First-principles data

Task: estimate the PBEsol result for Pb<sub>3</sub>Co<sub>8</sub>Mn<sub>4</sub>Sb (Pm-3m).
Answer: magnetic moment per atom 1.32 Bohr magnetons per atom

Task: estimate the r2SCAN result for the (010) surface of MnAg<sub>3</sub>F<sub>7</sub> (Cm) (film 10.6 angstroms in thickness).
Answer: magnetic moment per atom 0.27 Bohr magnetons per atom

Q: What does PBEsol+SOC give for the (001) surface of NpS2 (P4/nmm) (7.5 Å film)?
A: The magnetic moment per atom is 1.05 Bohr magnetons per atom.

Task: estimate the HSE06 result for the (110) surface of B1 neodymium nitride (film 3.5 angstroms in thickness).
Answer: magnetic moment per atom 1.50 Bohr magnetons per atom

Q: What does MS0 give for the (001) surface of VBa<sub>2</sub>O<sub>4</sub> (I4/mmm) (film 6.6 angstroms in thickness)?
A: The magnetic moment per atom is 0.14 Bohr magnetons per atom.

Task: estimate the MVS result for CrInO<sub>2</sub> (R-3m).
Answer: magnetic moment per atom 0.75 Bohr magnetons per atom

Q: What does PBEsol give for the (101) surface of Al<sub>4</sub>Cr (I4/m) (film 12.1 angstroms in thickness)?
A: The magnetic moment per atom is 0.22 Bohr magnetons per atom.

Task: estimate the rVV10 result for the (10-10) surface of Al<sub>6</sub>OsReU<sub>4</sub> (P-3m1) (film 9.0 angstroms in thickness) (remark: doubtful: the cells may differ in a second way, such as a distortion that only some of them made, so their differences needn't come from the stated change).
Answer: magnetic moment per atom 0.23 Bohr magnetons per atom

Task: estimate the r2SCAN result for NiCo<sub>4</sub> (Immm).
Answer: magnetic moment per atom 1.58 Bohr magnetons per atom

Task: estimate the PBEsol result for the (001) surface of SmKF<sub>4</sub> (Pnma) (film 7.7 angstroms in thickness).
Answer: magnetic moment per atom 0.83 Bohr magnetons per atom

Task: estimate the r2SCAN result for a thin film exposing the (100) face of ZrMn<sub>2</sub>Ge<sub>2</sub> (approximately 8 Å thick, indexed in the unit cell of the ordered structure).
Answer: magnetic moment per atom 1.48 Bohr magnetons per atom

Task: estimate the SCAN+rVV10 result for the (110) surface of CoIrGe<sub>2</sub> (Fm-3m) (film 8.5 angstroms in thickness).
Answer: magnetic moment per atom 0.37 Bohr magnetons per atom

Q: What does PBEsol give for the (0001) surface of Fe4CoAl2 (R-3m) (5.8 Å film)?
A: The magnetic moment per atom is 1.26 Bohr magnetons per atom.

Q: What does HSE06 give for Mn3Fe9Co2Ni (Cm)?
A: The magnetic moment per atom is 2.68 Bohr magnetons per atom.

Task: estimate the PBEsol result for gadolinium niobate (P2/c).
Answer: magnetic moment per atom 1.17 Bohr magnetons per atom

Task: estimate the PBEsol result for the (101) surface of Hf3Mn2Pd (P4/mmm) (9.0 Å film).
Answer: magnetic moment per atom 0.37 Bohr magnetons per atom

Q: What does r2SCAN give for the (10-10) surface of InCu<sub>4</sub>Mn (P6<sub>3</sub>mc) (film 8.4 angstroms in thickness)?
A: The magnetic moment per atom is 0.69 Bohr magnetons per atom.

Q: What does AK13 give for CrGa<sub>2</sub>ScO<sub>6</sub> (R3)?
A: The magnetic moment per atom is 0.30 Bohr magnetons per atom.

Task: estimate the PBEsol result for the (010) surface of Rh<sub>5</sub>Cr (Cmmm) (film 22.4 angstroms in thickness).
Answer: magnetic moment per atom 0.12 Bohr magnetons per atom

Task: estimate the PBEsol result for the (11-20) surface of FeCo7 (P-6m2) (4.9 Å film).
Answer: magnetic moment per atom 1.90 Bohr magnetons per atom

Task: estimate the r²SCAN+rVV10 result for NiY<sub>2</sub>BaO<sub>5</sub> (Immm) (remark: not the ground state).
Answer: magnetic moment per atom 0.22 Bohr magnetons per atom

Task: estimate the r2SCAN result for Co<sub>3</sub>Fe<sub>6</sub>Y<sub>2</sub>Lu (R-3m).
Answer: magnetic moment per atom 1.48 Bohr magnetons per atom

Task: estimate the r²SCAN+rVV10 result for the (110) surface of HfTiMnRh (P4mm) (10.9 Å film) (remark: doubtful).
Answer: magnetic moment per atom 0.26 Bohr magnetons per atom

Q: What does r²SCAN+rVV10 give for a two-dimensional structure of CrLiBr<sub>4</sub> (P2/m) (2L)?
A: The magnetic moment per atom is 0.50 Bohr magnetons per atom.